DFT results

compound	space group	case	method	remark	magnetic moment [μB/atom]	experimental value
ordered MnGa0.5Al0.5	#47	spins alternating (001) planes	DFT-LDA	-	0.00	-
bcc Fe	#229	-	DFT-LDA	-	2.05	saturation moment per atom 2.22 μB (bulk)
Ag3 Co3 Sb2	#99	-	PW91	-	0.43	-
Cs2 F6 Mo1 Na1	#225	-1.2% biaxial strain in the (111) plane	GGA-PBEsol	-	0.30	-
Cs2AgCrCl6	P-3m1	-2% uniaxial strain along [11-20]	DFT-LDA	-	0.30	-
Co1 Ir1	#194	-	GGA-PBEsol	not the ground state	0.98	-
hcp Co	-	-	GGA-PBEsol	-	1.55	saturation moment per atom 1.71 μB (298 K)
CdCo5O6	P3m1	at 8 GPa	GGA-PBE	doubtful	1.20	-